Computed values

amorphous SiO2 with 4.1 OH per nm², carrying the product of Ru(chd)(CO)3 → Ru(chd)(CO)2* + CO, H2 adsorbed, 1.45 nm² cell by HSE06-D3(BJ)//r²SCAN+rVV10 (remark: not checked against measurements; one patch of a glass that a learned potential made; the precursor's own reaction is doubtful; the slab has a lower form) -> molecular adsorption energy (negative if bound) -0.03 eV
clean (110) surface of tungsten, tetrakis(dimethylamido)molybdenum adsorbed on a full inhibitor layer of aniline (bound by aniline → C6H6N* + ½ H2; 2.0 per nm²), less one molecule per cell,, 1.48 nm² cell by optB88-vdW//r²SCAN+rVV10 (remark: not checked against measurements) -> molecular adsorption energy (negative if bound) -2.42 eV
β-Si3N4(0001) with mixed OH/NH termination (6.0 and 6.0 groups per nm², respectively), butanal adsorbed, 1.50 nm² cell by ωB97M-V//r²SCAN+rVV10 (remark: not checked against measurements; the slab has a lower form) -> molecular adsorption energy (negative if bound) -0.79 eV
bare Ru(0001), bis(ethylcyclopentadienyl)ruthenium adsorbed on a full inhibitor layer of 1,2,4-triazole (bound by triazole → C2H3N3*; 3.8 per nm²), less one molecule per cell,, 1.57 nm² cell by rev-vdW-DF2//r²SCAN+rVV10 (remark: not checked against measurements) -> molecular adsorption energy (negative if bound) -0.88 eV
amorphous Al2O3 with 7.2 OH/nm², WCl5 adsorbed on a full inhibitor layer of (dimethylamino)trimethylsilane (bound by SiMe3(NMe2) + H* → SiC3H9* + C2H7N; 2.7 per nm²), less one molecule per cell,, 1.11 nm² cell by HSE06-D3(BJ)//r²SCAN+rVV10 (remark: not checked against measurements; one patch of a glass that a learned potential made; the slab has a lower form) -> molecular adsorption energy (negative if bound) -1.77 eV